Simulation summary

According to HSE06 on r2SCAN geometries, an O atom (bonded to 1 Ga and 2 Zn at 1.86 to 1.96 Å) in amorphous InGaZnO₄ (pristine structure from quench run 4) (remark: such values missed their lab check; a learned potential made the glass) has a quadrupole coupling C_Q of ¹⁷O of 5.68 MHz.